optB88-vdW gives a (001) slab of orthorhombic MnAu₂Sn₆ intermetallic (Immm, No. 71) (21.4 Å slab) a work function φ of 4.46 eV.